compound & system & functional & remark & C_Q (e²qQ/h) of ¹⁷O [MHz] \\
\hline
non-crystalline InGaZnO4 & O atom (bonded to 2 In and 2 Zn; 3.79 Å from the defect) at interstitial H (charge -1; as H on metal; nearest metals Zn at 1.7 Å, In at 1.8 Å, Zn at 2.8 Å, In at 2.8 Å and Ga at 2.9 Å) & HSE06 on r²SCAN geometries & such values missed their lab check; a learned potential made the glass; usually not the lowest form at this charge & 3.90 \\